DFT-PBEsol gives a slab model of the (100) surface of Fe2CoPdNi2 (slab thickness of about 11 Å, indexed in the ordered cell, Ni atoms nearest the surface replaced with Mn) a density of electronic states g(E) within roughly 0.2 eV on either side of the Fermi level of 0.952 states/eV per atom, a spin polarization P close to the Fermi level of -61.33 % and a maximum site-projected spin moment of 3.738 μB.